Task: estimate the Boltzmann equation in r2SCAN+rVV10 result for ordered ZnTe0.5S0.5 (R3m, #160).
Answer: anisotropy factor κ_lat(max)/κ_lat(min) at T = 300 K from the BTE with the r2SCAN meta-GGA 1.13, lowest principal lattice thermal conductivity at 300 K from the phonon Boltzmann equation with r2SCAN force constants 9.47 W/mK, mode-averaged phonon linewidth normalized by frequency at 300 K in r2SCAN with van der Waals corrections 2.2 % and orientation-averaged phonon thermal conductivity at 300 K from r²SCAN Boltzmann transport calculations 10.30 W/mK

Q: What does r2SCAN give for As2BaPd (Cmcm, #63)?
A: The ρ_calc is 6.92 g/cm3, the decomposition energy (negative if stable) is -18 meV atom⁻¹, the cohesive energy Ec is 3.89 eV/atom and the DOS at the Fermi level is 0.30 per eV per atom.

Q: What does HSE06 give for potassium tetratitanate (C2/m, #12)?
A: The total magnetic moment per atom is 0.0 μB/atom.

Task: estimate the r2SCAN's bands fitted to HSE06's (with spin-orbit coupling) result for cesium bismuth molybdate (P2/c, #13) (temperature: 600, bands: hse06, carriers: electrons, doping: 19).
Answer: band gap used in the calculation (HSE06 with spin-orbit coupling) 3.25 eV

Q: What does r2SCAN give for N5Ti4 (I4/m, #87)?
A: The ρ_calc is 4.74 g/cm3, the decomposition energy (negative if stable) is 43 meV atom⁻¹, the cohesive energy Ec is 6.47 eV/atom and the DOS at the Fermi level is 0.22 per eV per atom.

Task: estimate the r2SCAN+rVV10 result for SbSeSi (P-1, #2).
Answer: volume per atom 28 A^3/atom

Q: What does r2SCAN give for Na6CdCl8 (Fm-3m)?
A: The ρ_calc is 2.51 g/cm3, the decomposition energy (negative if stable) is -6 meV atom⁻¹ and the cohesive energy Ec is 3.15 eV/atom.

Task: estimate the HSE06 result for BiNSr4Te (P4/nmm, #129).
Answer: calculated bandgap energy 1.5 eV